Simulation summary

Within DD-RSH-CAM, Ir_Al in zinc blende aluminum antimonide is found to have an emission width at 300 K (hole capture at charge -1) of 0.23 eV.

Within optB88-vdW//rev-vdW-DF2, the reaction Rh(cod)(Cp)* → Rh(Cp)* + cod* on Rh(111) precovered with 7.6 O per nm² (1.57 nm² cell, cod: 1,5-cyclooctadiene) (remark: the same calculation in rev-vdW-DF2 missed its lab check on clean surfaces' barriers; the layer rearranges into a higher form than its reference, and a lower one may exist; the layer has a lower arrangement that the search missed; the saddle has no imaginary mode on a rigid slab; the search may have missed a lower arrangement of the layer; DFT didn't follow the whole path) is found to have an activation barrier from the adsorbed reactant of 1.83 eV.

Within r2SCAN+rVV10, α-PbO2-type TiO2 with 1 In for Ti and 1 V for Ti in 16 formula units (lowest arrangement found, stress-free, space group P1) (remark: not checked against measurements; the α-PbO2-type cell's phonons weren't tested) is found to have a mean bond length of Ti of 1.938 Å, an effective coordination number of Ti of 5.5, a mean bond length of V of 1.802 Å, an effective coordination number of V of 4.5, a mean bond length of In of 2.116 Å and an effective coordination number of In of 5.9.

A Cl atom (bonded to Ta; accepting an H bond from N; one of 4 alike) of intact adsorbed TaCl5 on Si3N4(0001) (β phase, NH2: 6.0 nm⁻², NH: 6.0 nm⁻²) (θ = 0.67 nm⁻²) was studied in PBEsol ΔSCF on r2SCAN+rVV10 geometries (remark: not checked against measurements; a bond of the surface opens), where its core-level Cl 2p3/2 binding-energy shift (relative to Cl bonded to Ta in gaseous TaCl5, a mean over 5 such atoms) equals -3.93 eV.

Within r2SCAN+rVV10, perovskite BaZrO3 with 1 Ge for Zr in 8 formula units (stress-free, space group Pm-3m) (remark: not checked against measurements; its symmetry isn't settled) is found to have a share of O in the valence band edge of 0.99, a share of Zr in the conduction band edge of 0.88, a share of Ba in the conduction band edge of 0.06 and a share of O in the conduction band edge of 0.05.

The etch step (*Ge)(*GeH)2Ge• + NF3(g) → (*Ge)(*GeH)2GeF + NF2(g) (the dangling bond taking F from NF3) on Ge(110) with a single hydrogen atom chemisorbed on each first-layer germanium atom (1.36 nm² supercell) was studied in r2SCAN+rVV10, where its Ge-F distance at the transition state (a bond that the reaction forms) equals 2.62 Å, its F-N distance at the transition state (a bond that the reaction breaks) equals 1.53 Å and its lower bound on the transition state's imaginary frequency equals 410 cm-1.

Within DFT (r2SCAN), hydrogen interstitial defect in a-In-Zn-O, In/Zn = 1/5 (q = +1, O–H group with O–Zn = 1.93, 1.97 Å and H···O = 1.84 Å to the next O) (remark: a learned potential made the glass; this method's wavenumbers just missed their lab check) is found to have a harmonic O-H stretch wavenumber of 3376 cm-1, a O-H bond length of 0.982 Å and a Bader charge of H of 0.60 e.

the aqueous cleavage of the Si-H bond of Si(CH3)3-H (a cluster model of hydrogen-rich SiC or SiCO) by water (neat H₂O, direct path not via an adduct, 3 added explicit H₂O) was studied in ωB97M-V/SMD//B3LYP-D4 (remark: this method missed its lab check), where its electronic energy of the reactant complex relative to the separated reactants equals -18.2 kJ/mol, its electronic energy of the first transition state relative to the separated reactants (Si-O forms and Si-H breaks) equals 137.8 kJ/mol, its electronic energy of the intermediate relative to the separated reactants (with the bond broken and a new group on the center) equals 128.8 kJ/mol, its electronic energy of the second transition state relative to the separated reactants (H transfer) equals 153.8 kJ/mol and its electronic energy of the product complex relative to the separated reactants equals -77.8 kJ/mol.

Within r2SCAN+rVV10, the band of the C-C stretch of CH3 bonded to C (mixed with the C-C stretch of C bonded to three C and Ru; the lower in wavenumber of 2 such; one mode per cell) at the reacting site after the step Ru(dmbd)(CO)3 → Ru(dmbd)(CO)2* + CO* (dmbd = 2,3-dimethylbutadiene) on pristine Mo(110) slab (1.1 nm² supercell) (remark: not checked against measurements; the product may have lower forms) is found to have an infrared intensity (per cell, field normal to the surface) of 2.0 km/mol.

Within harmonic transition-state theory on RPBE//rev-vdW-DF2, the reaction SiHCl3* → SiCl3* + H* on Ni-terminated δ-Ni2Si(100) (axes b < a < c) precovered with 13.4 Si per nm² (1.05 nm² cell) (remark: the surface itself rearranges) is found to have a log10 of the backward rate constant in s⁻¹ (300 °C, per site at unit coverages) of -3.2 and a log10 of the reaction probability per collision from the gas (300 °C) of -11.4.

centrosymmetric orthorhombic (Pbcn) Hf0.75Zr0.25O2 with Ge dopants on 3.12% of the metal sites (fully relaxed, single Hf23Zr8GeO64 SQS) was studied in DFT (r2SCAN) (remark: not checked against measurements), where its energy relative to the polar Pca21 phase equals 18.0 meV per formula unit.

Mo on Si's site in 4H-SiC [P63mc] (4H polytype, charge +1, spin 1/2, on the quasi-cubic site of Si, about Cs symmetry, nucleus: Mo with 4 C at 1.97 to 2.01 Å, part of the defect and with the most spin) was studied in DD-PBE0 on HSE06 geometries (remark: transition-metal guests' couplings missed their lab check; the orbital term is left out, and may be large), where its isotropic ⁹⁵Mo hyperfine coupling a equals 53.9 MHz and its axial ⁹⁵Mo hyperfine coupling b (A∥ = a + 2b) equals 25.9 MHz.